Calculated properties

According to PBEsol on HSE06 geometries, Mo on Si's site in diamond cubic Si [Fd-3m] (charge -1, spin 1/2, about D2d symmetry, nucleus: Si with 4 Si at 2.35 to 2.36 Å, 4.51 Å from the atom with the most spin, mean of 8 alike) has a net spin on the atom (in its Voronoi cell) of 0.001 electrons.

At the HSE06 ΔSCF on r²SCAN+rVV10 geometries level, a C atom (bonded to H, 2 C and Ru; one of 10 alike) of gaseous bis(cyclopentadienyl)ruthenium (RuCp2) (isolated molecule) (remark: its lab check passed, but lacked some of these elements) shows a core-level C 1s binding energy (from the vacuum level, calibrated to one measured line) of 290.17 eV and a core-level C 1s binding-energy shift (relative to C bonded to 4 H in gaseous CH4) of -0.67 eV.